DFT results

Hf-Zr-Mo-Rh compound HfZrMoRh (P4mm, #99) by r2SCAN → density of states within about 0.4 eV of the Fermi level 0.753 states/eV per atom
Ti-Au-In compound TiAuIn₂ (P4/mmm, #123), Zn on the In site, 1 in every 16 substituted by r2SCAN → density of states within about 0.4 eV of the Fermi level 0.537 states/eV per atom
GdFe₂B₂ (gadolinium iron boride) (I4/mmm, #139) by r2SCAN → density of states within about 0.4 eV of the Fermi level 0.569 states/eV per atom, spin polarisation near the Fermi level -43.35 %, largest spin moment on one atom 6.832 μB
Ti₉Zn₃CN₂ (P3̄m1, #164) by r2SCAN+D3(BJ) → formation energy -0.88 eV/atom
AsP₅ (Cm, #8), freestanding sheet, number of layers: 3 by HSE06+D3 → mean distance to the nearest neighbour 2.238 Å, height between the outermost atoms 13.73 Å, mean spacing of the layers 5.349 Å
Pt₂GeBi (0 1 0) (Pbcm, #57), 3.6 Å slab by PBEsol → density of states within about 0.2 eV of the Fermi level 0.698 states/eV per atom
Sn₃GeTe₄ (Amm2, #38) by r2SCAN+rVV10 → formation energy -0.14 eV/atom
Y4GaAsS2 (P2/m), P substituting for S (site 2 of 2), 1 in 8 by MACE-MPA-0 (machine-learned potential) → substitution energy 0.76 eV
Mg₂HgZn₂Se₅ (magnesium mercury zinc selenide) (R3m, #160) by PBEsol → hole mass (harmonic mean over directions) 0.240 m_e
Pt-Sn compound Pt₂Sn₃ (R3̄c, #167), (101̄1) face, 11.1 Å slab by PET-OMat-S (machine-learned potential) → surface energy 0.79 J/m2
Ta-Ir compound TaIr₃ (R3̄m, #166) by PBEsol → bulk modulus 355 GPa
ZrMo₂N₃ (zirconium molybdenum nitride) (P6₃/mcm, #193) by r2SCAN → lattice constant a 5.073 Å, lattice constant c 5.762 Å
Ti₄MoC₅ (titanium molybdenum carbide) (R3̄m, #166), W on the Ti site (site 1 of 2), 1 in every 16 substituted by r2SCAN → density of states within about 0.4 eV of the Fermi level 0.280 states/eV per atom
Cu2AlBS4 (I-4), (100) surface, 12.7 Å film by HSE06 → mean distance to the nearest neighbour 2.037 Å, distance between the film's outermost nuclei 13.35 Å, shortest distance between two atoms 1.732 Å
Ti-Co compound Ti₃Co (Imm2, #44), (1 0 0) face, 7.1 Å slab by HSE06 (remark: doubtful: it includes the strain energy of another functional's geometry) → surface energy 2.27 J/m2
CrSb₃S₈ (R3̄m, #166), freestanding sheet, layer count 1 by HSE06 → work function 5.52 eV
Hf-Ir-Pd compound Hf₂IrPd (Cmcm, #63), (0 1 0) face, 9.6 Å slab by N12 → work function 3.48 eV
Ni₂PtF₈ (nickel platinum fluoride) (C2/m, #12), (1 0 0) face, 9.2 Å slab by HSE06 (remark: not the ground state) → largest spin moment on one atom 1.796 μB
Hf2PdAu3 (P4mm), (110) surface, 9.9 Å film by HISS (remark: doubtful: it includes the strain energy of another functional's geometry) → surface energy 1.59 J/m2
Hg4ZnSe4Te (Imm2), (010) surface, 8.7 Å film by HSE06 → electron affinity 4.33 eV
Ru-Rh-Ni-Al compound Ru₂Rh₂NiAl₅ (P4mm, #99), (1 1 0) face, 6.3 Å slab by HSE06 → calculated band gap 0.00 eV
Au (Fm-3m), Hf substituting for Au, 1 in 27 by vdW-DF2 (remark: doubtful: it includes the strain energy of another functional's geometry) → substitution energy -1.32 eV
RbTlI₂ (rubidium thallium iodide) (R3̄m, #166) by r2SCAN → bulk modulus 14 GPa
W-Mo compound W₅Mo₇ (C2/m, #12), Nb on the W site (next to 6 Mo and 2 W), 1 in every 15 substituted by r2SCAN+rVV10 (remark: doubtful) → density of states within about 0.4 eV of the Fermi level 0.488 states/eV per atom
Ti-Nb-Zn compound TiNb₂Zn₆ (P6/mmm, #191), neutral Ti antisite on the Nb site, 27-atom host supercell, chemical potentials taken from the elemental phases by vdW-DF-cx (remark: doubtful: it includes the strain energy of another functional's geometry) → formation energy -0.50 eV
Fe-Co-Al compound FeCo₃Al₂ (P4/mmm, #123), neutral Fe monovacancy, 24-atom host supercell, chemical potentials taken from the elemental phases by PBEsol → formation energy 2.40 eV
Zr-Al-Pb compound Zr₅AlPb₂ (C2/c, #15), Sn on the Al site, 1 in every 4 substituted by PBEsol → substitution energy -0.49 eV
Ni₈Si (nickel silicide) (I4/mmm, #139), neutral Ni monovacancy (next to 11 Ni and 1 Si), 27-atom supercell by r2SCAN+rVV10 → density of states within about 0.4 eV of the Fermi level 1.000 states/eV per atom, spin polarisation near the Fermi level -56.40 %, net spin moment of the cell 11.2 μB, largest spin moment on one atom 0.588 μB
La₃Rh₉B₂Sb (P3̄m1, #164) by r2SCAN+SOC → density of states within about 0.4 eV of the Fermi level 0.653 states/eV per atom
Sr₂ZnO₃ (strontium zinc oxide) (C2/c, #15), Ga on the Zn site, 1 in every 4 substituted by BEEF-vdW → calculated widest gap near the Fermi level 2.113 eV, calculated gap between filled and empty levels 0.000 eV
Mg₅Ta₃N₈ (magnesium tantalum nitride) (R3̄m, #166), neutral N monovacancy (next to 3 Mg and 3 Ta), 32-atom host supercell, chemical potentials taken from the elemental phases by SCAN+rVV10 (remark: doubtful: it includes the strain energy of another functional's geometry) → formation energy 4.01 eV
Hf-Pt-Zn compound HfPt₉Zn₂ (P4/mmm, #123), neutral Pt monovacancy (site 4 of 4), 24-atom supercell by HSE06 → density of states within about 0.4 eV of the Fermi level 0.528 states/eV per atom